With RPBE + transition-state theory with a kT/h prefactor, we obtain for a near-interface trivalent carbon defect (C in place of a top-layer Si, bound to three C) in model 4 of the polar-face SiO2/4H-SiC stack (0.9 Å into the 4H-SiC from interface 1, the Si face, (0001), of 4H-SiC against SiO2, total charge 0, reaction: C• + H2S → C-SH + H) (remark: one path at one site in one model; the released atom ends up bonded, not free; not checked against measurements) a log10 of the zero-point-corrected forward rate per second (at 125 °C) of 1.2, a log10 of the zero-point-corrected forward rate per second (at 400 °C) of 6.2, a log10 of the zero-point-corrected reverse rate per second (at 125 °C) of -12.8 and a log10 of the zero-point-corrected reverse rate per second (at 400 °C) of -2.1.
Calculations on the gas-phase reaction SiMe3(NHSiMe3) + NH3 → SiMe3(NH2) + SiMe3(NH2) with CCSD(T)//PBE0-D3(BJ) (remark: not checked against measurements; the barrier from the reactants' complex may be much higher) yield an activation enthalpy at 298 K (one step, from separated reactants) of 165.7 kJ/mol.